Simulation summary

Q: What does r2SCAN+rVV10 give for the (11-20) surface of RbNiInCl6 (P312) (12.7 Å film)?
A: The ionization potential is 7.06 eV.

Task: estimate the HISS result for monoclinic AgZnGaS3 (010) (No. 8) (t_film = 5.7 Å).
Answer: ionization potential 6.93 eV

Q: What does DFT-HSE06 give for orthorhombic Cd3S2Te (100) (No. 44) (t_film = 8.5 Å)?
A: The ionization potential is 6.28 eV.

Task: estimate the DFT-HSE06 result for the (100) surface of CuAsSe (Pnma) (17.4 Å film).
Answer: ionization potential 4.71 eV

Task: estimate the MGGAC result for triclinic AuSbS2 (100) (No. 2) (t_film = 10.7 Å).
Answer: ionization potential 6.09 eV

Task: estimate the DFT-r2SCAN result for hexagonal GdPdSb (10-10) (No. 186) (t_film = 7.9 Å).
Answer: ionization potential 4.42 eV

Q: What does SOGGA give for a sheet of MgV2O2F8?
A: The ionization potential is 9.67 eV.

Q: What does HLE17 give for a 2D sheet of monoclinic ZnMoF6 (No. 12) (1-layer-thick film)?
A: The ionization potential is 9.12 eV.

Q: What does TASK give for tetragonal KCaAs (100) (No. 129) (t_film = 7.6 Å)?
A: The ionization potential is 3.25 eV.

Task: estimate the TASK result for rhombohedral In3Al2Sb5 (11-20) (No. 160) (t_film = 9.0 Å).
Answer: ionization potential 4.91 eV

Q: What does DFT-r2SCAN give for cubic TiRhAs (110) (No. 216) (t_film = 10.3 Å)?
A: The ionization potential is 4.15 eV.

Q: What does HISS give for tetragonal NaAg2AsO4 (100) (No. 121) (t_film = 4.9 Å)?
A: The ionization potential is 6.38 eV.